{"compound": "stannite-type Cu2GeS4Zn", "system": "Si_{Ge} center, sublattice concentration 1/5", "method": "DD-RSH-CAM", "theoretical width of the largest electronic gap close to EF [eV]": 2.225, "theoretical E_gap (HOMO-LUMO) [eV]": 2.225, "observed": "undoped Cu2GeS4Zn (stannite, I-42m): band gap 2.25 eV (300 K, direct)"}
{"compound": "NaAcPb2S4 (sodium actinium lead sulfide)", "space_group": "I4/mmm", "system": "Ca_{Na} center, sublattice concentration 1/4", "method": "HSE06", "theoretical width of the largest electronic gap close to EF [eV]": 1.346, "theoretical E_gap (HOMO-LUMO) [eV]": 0.000}
{"compound": "In2Ga2SnO8 (indium gallium tin oxide)", "space_group": "P-1", "system": "Al_{In} center, sublattice concentration 1/4", "method": "DD-RSH-CAM", "theoretical width of the largest electronic gap close to EF [eV]": 4.748, "theoretical E_gap (HOMO-LUMO) [eV]": 4.748}
{"compound": "F4K2O2Ru", "space_group": "C2/m", "method": "HSE06", "theoretical width of the largest electronic gap close to EF [eV]": 3.223, "theoretical E_gap (HOMO-LUMO) [eV]": 3.223}
{"compound": "NaSrRhF6 (sodium strontium rhodium fluoride)", "space_group": "P312", "system": "V_{F}^× center, 27-site supercell", "method": "HSE06", "theoretical width of the largest electronic gap close to EF [eV]": 3.504, "theoretical E_gap (HOMO-LUMO) [eV]": 3.504, "net μ_spin per cell [μB]": 1, "largest local magnetic moment (spin contribution) [μB]": 0.672}
{"compound": "CsAlTe2", "space_group": "C2/c", "system": "Se substituting for Te, 1 in 24", "method": "HSE06", "theoretical width of the largest electronic gap close to EF [eV]": 2.857, "theoretical E_gap (HOMO-LUMO) [eV]": 2.857}
{"compound": "trirutile-type NiO6Ta2", "system": "Cr_{Ni} center, dopant: Cr, 25%", "method": "r2SCAN", "remark": "doubtful: the moment doesn't fit the electron count, so bands are partly filled on this k-mesh", "theoretical width of the largest electronic gap close to EF [eV]": 1.857, "theoretical E_gap (HOMO-LUMO) [eV]": 0.000}
{"compound": "BaO8P2Si", "space_group": "C2/m", "system": "Sn_{P} center, sublattice concentration 1/8", "method": "HSE06", "theoretical width of the largest electronic gap close to EF [eV]": 3.991, "theoretical E_gap (HOMO-LUMO) [eV]": 1.778, "net μ_spin per cell [μB]": 1, "largest local magnetic moment (spin contribution) [μB]": 0.713}